Computed values

Formula, Functional, Result
LuB2 on 3C-SiC(110), r2SCAN, interface energy 2.51 J/m²
cubic MgAu(111) on a fcc Th(111) substrate, r2SCAN+rVV10, work of separation 2.37 J/m²; shortest distance across 2.92 Å; contact potential 0.73 eV